| Compound | Space group | System | Theory | Remark | Result |
|---|---|---|---|---|---|
| CrN2 | P-6m2 | - | DFT (r2SCAN) | - | highest longitudinal-optic (LO) polar mode frequency 828 1/cm |
| hexagonal Cs3Cr2Br9 | No. 194 | at 300 K | r2SCAN+U+rVV10 | - | κ_lat 0.49 W m⁻¹ K⁻¹; isotopically pure κ_ph 0.49 W m⁻¹ K⁻¹; lattice contribution to the thermal conductivity with 100 nm grains 0.42 W m⁻¹ K⁻¹; thermal diffusivity α (lattice only) 0.39 mm²/s; ρc_v 1.24 MJ/(m³ K); heat-capacity-weighted anharmonic linewidth-to-frequency ratio in percent 3.8 |
| tetragonal thallium metaperiodate (TlIO4) | No. 88 | - | DFT (r2SCAN) | - | thallium phonon band centre 46 1/cm; iodine phonon band centre 223 1/cm; oxygen phonon band centre 380 1/cm |
| Hg3BeS4 | I-42m | at 300 K | DFT (r2SCAN) | - | κ_lat 0.61 W m⁻¹ K⁻¹; isotopically pure κ_ph 0.61 W m⁻¹ K⁻¹; lattice contribution to the thermal conductivity with 100 nm grains 0.52 W m⁻¹ K⁻¹; thermal diffusivity α (lattice only) 0.37 mm²/s; ρc_v 1.66 MJ/(m³ K); heat-capacity-weighted anharmonic linewidth-to-frequency ratio in percent 7.8 |
| monoclinic Mn5O8 | No. 12 | - | r2SCAN+U and HSE06 | - | high-frequency dielectric constant ε_∞ 5.95; ε_ionic 7.93; refractive index n 2.44; double refraction 0.364; reflectance R (hν < E_g) 0.175; α_e 20.3 Å³ per formula unit |
| triclinic Y5Co2O12 | No. 1 | - | r2SCAN+U | - | yttrium phonon band centre 194 1/cm; cobalt phonon band centre 343 1/cm; oxygen phonon band centre 434 1/cm |
| RbCuO | I4/mmm | - | DFT (r2SCAN) | - | thermal pressure slope ∂P_th/∂T along a at 300 K 1.6 MPa/K; thermal pressure coefficient along the b axis at 300 K 1.6 MPa/K; temperature derivative of thermal pressure in the c direction at 300 K 2.0 MPa/K |
| BiInTa2O8 | P-1 | at 300 K | DFT (r2SCAN) | - | intragranular κ_lat along the a axis (grain size 100 nm) 1.9 W m⁻¹ K⁻¹; b-axis κ_ph within one 100 nm crystallite 1.9 W m⁻¹ K⁻¹; single-grain lattice thermal conductivity κ_l (c axis, 100 nm grain) 1.9 W m⁻¹ K⁻¹ |
| monoclinic SrP3 | No. 12 | at 600 K | DFT (r2SCAN) | - | κ_L along a 1.2 W m⁻¹ K⁻¹; lattice thermal conductivity along the b axis 1.4 W m⁻¹ K⁻¹; lattice thermal conductivity along [001] 1.5 W m⁻¹ K⁻¹ |
| monoclinic LiUNbO6 | No. 14 | - | DFT (r2SCAN) | - | Nb a-axis RMS displacement at 298 K 0.081 Å; Nb rms displacement from equilibrium along b, ⟨u_b²⟩^(1/2), at 298 K 0.057 Å; rms vibrational amplitude of niobium in the c direction at 298 K 0.061 Å; O a-axis RMS displacement at 298 K 0.100 Å; O rms displacement from equilibrium along b, ⟨u_b²⟩^(1/2), at 298 K 0.094 Å; rms vibrational amplitude of oxygen in the c direction at 298 K 0.097 Å |
| body-centered orthorhombic beryllium dihydride | - | positive charge carriers (holes) | HSE06+SOC | - | 300 K Seebeck coefficient when doped to 1e+18 carriers per cubic centimeter 655 μV/K; 300 K Seebeck coefficient when doped to 1e+19 carriers per cubic centimeter 458 μV/K; 300 K Seebeck coefficient when doped to 1e+20 carriers per cubic centimeter 268 μV/K; 300 K Seebeck coefficient when doped to 1e+21 carriers per cubic centimeter 106 μV/K |
| α-trimagnesium dibismuthide | No. 164 | - | r2SCAN+SOC | The undoped crystal's own electrons and holes change the coefficient by 10 μV/K or more up to 10²⁰ per cm³ at 300 K, up to 10²⁰ at 600 K and up to 10²⁰ at 900 K, and the second set's often at heavier doping and lower temperature too. Those values, of which some even have their sign reversed, hang on the overlap, and on giving electrons and holes the same relaxation time. r2SCAN can close a real gap. HSE06 gives these bands no gap | intrinsic carrier density at 300 K 6e+19 cm⁻³; intrinsic carrier density at 600 K 8.6e+19 cm⁻³; intrinsic carrier density at 900 K 1.3e+20 cm⁻³ |
| orthorhombic TaSbO4 | No. 52 | electrons as charge carriers | r2SCAN+SOC | - | 600 K Seebeck coefficient when doped to 1e+18 carriers per cubic centimeter -746 μV/K; 600 K Seebeck coefficient when doped to 1e+19 carriers per cubic centimeter -547 μV/K; 600 K Seebeck coefficient when doped to 1e+20 carriers per cubic centimeter -350 μV/K; 600 K Seebeck coefficient when doped to 1e+21 carriers per cubic centimeter -160 μV/K |
| tetragonal GaGeMoO6 | No. 102 | at 300 K | r2SCAN+U | - | phonon frequency below which 50% of the heat is carried 94 1/cm; phonon frequency below which 90% of the heat is carried 234 1/cm |
| Na2NiO2 | Cmc21 | - | r2SCAN+U | - | specific heat c_v at 298 K 0.740 J g⁻¹ K⁻¹ |
| CuAl2Cr3S8 | R3m | at 600 K | DFT (r2SCAN) | - | phonon frequency below which 50% of the heat is carried 47 1/cm; phonon frequency below which 90% of the heat is carried 112 1/cm |